DFT results

When CoDySi3 [I4mm] is calculated with HSE12s, the electronic DOS in a window of about ±0.2 eV centered on the Fermi energy is 1.020 states/eV per atom, the spin polarization around the Fermi energy is -79.15 % and the maximum site-projected spin moment is 4.773 Bohr magnetons.
We ran r2SCAN-L on FeB-type hafnium monosilicide [Pnma] and found that its electronic DOS in a window of about ±0.2 eV centered on the Fermi energy is 0.219 states/eV per atom.
We ran DFT (r2SCAN) on YRhPtPd [Pmmm] and found that its electronic DOS in a window of about ±0.2 eV centered on the Fermi energy is 1.024 states/eV per atom, its avg. Fermi velocity v_F is 3.436 10⁵ m/s, its direction-averaged ω_p is 4.997 eV and its ⟨ρλ⟩ (orientational average) is 8.182 10⁻¹⁶ Ω m².
We ran hybrid DFT (HSE06) on Cu2LaBaSb2 [P-3m1] and found that its electronic DOS in a window of about ±0.2 eV centered on the Fermi energy is 0.457 states/eV per atom.